First-principles data

At the DFT-HSE06 level, antimony-doped Hf0.5Zr0.5O2, monoclinic P21/c polymorph, 18.8% cation-site substitution, 4.69% of O sites vacant as compensation (stress-free, Hf13Zr13Sb6O61 SQS supercell, one configuration) (remark: not checked against measurements) shows a calculated band gap (counting any defect levels) of 3.02 eV.